DFT results

Nb2ZrTiSi4 in Pm by TPSS (remark: doubtful: it includes the strain energy of another functional's geometry) => ΔHf -0.76 eV/atom
VMnCr in Cmmm, no. 65, 1 + 1 superlattice by RPA@r2SCAN => ΔHf -0.12 eV/atom